According to r2SCAN+U, Fr2KMo3F12 (R-3m) has a mean Bader charge on francium atoms of 0.96 e, a mean Bader charge on potassium atoms of 0.91 e, a mean Bader charge on molybdenum atoms of 2.18 e and a mean Bader charge on fluorine atoms of -0.78 e.